First-principles data

formula & method & remark & result \\
\hline
amorphous Fe52Co28Zr20 & r2SCAN & a learned potential made the glass & density 7.711 g/cm³; average CN 12.6; mean bond distance 2.701 Å; E$_{form}$ 0.000185 eV atom⁻¹ \\
amorphous B$_{0.62}$Al$_{0.3}$Zn$_{0.08}$O$_{1.46}$ & r2SCAN & a learned potential made the glass & static relative permittivity 5.16 \\
amorphous Ge$_{33}$Si$_{17}$Te$_{50}$ & r²SCAN with HSE06's shift & a learned potential made the glass; this method failed a lab check: Tauc gap, between like materials & theoretical band gap energy by the Tauc method 0.671 eV \\
amorphous Zn$_{0.5}$Ge$_{0.3}$W$_{0.2}$O$_{1.7}$ & r2SCAN & a learned potential made the glass & static relative permittivity 11.3 \\
amorphous Ag$_{10}$Ge$_{12}$Sb$_{18}$Se$_{60}$ & r²SCAN with HSE06's shift & a learned potential made the glass; this method failed a lab check: Tauc gap, between like materials & theoretical band gap energy by the Tauc method 1.39 eV \\
amorphous SiO$_x$N$_y$ (N/(N+O) = 0.68) & r2SCAN & a learned potential made the glass & static relative permittivity 6.85 \\
amorphous Ge28As22Sb5Te45 & r²SCAN with HSE06's shift & a learned potential made the glass & optical constant n at 1550 nm 4.385 \\
amorphous As$_5$S$_{70}$Se$_{25}$ & r²SCAN with HSE06's shift & a learned potential made the glass; this method failed a lab check: Tauc gap, between like materials & theoretical band gap energy by the Tauc method 2.02 eV \\